Computed values

Within rev-vdW-DF2, BH2 adsorbed on the Ir(211) surface with 1.6 preadsorbed acetylacetonate ligands per nm² (1.82 nm² cell, acac: acetylacetonate) (remark: this method missed its lab check on clean surfaces; the layer rearranges into a lower form than its reference; an adsorbed state may be short-lived; the search may have missed a lower arrangement of the layer) is found to have a formation energy ΔE_f with respect to gaseous BH3 and H2 of -2.36 eV.
SiH3CH3* dissociation into SiH2CH3* and H* on Si-terminated NbSi2(10-12) with 16.3 preadsorbed F atoms per nm² (in-plane cell area 1.53 nm²) was studied in optB88-vdW//rev-vdW-DF2 (remark: the same calculation in rev-vdW-DF2 missed its lab check on clean surfaces' barriers; the surface itself rearranges; it may split as it lands; the layer has a lower arrangement that the search missed; the layer rearranges into a higher form than its reference, and a lower one may exist; may include a further rebuilding of the surface), where its E_TS − E_IS, with the adsorbed reactant as initial state equals 1.65 eV.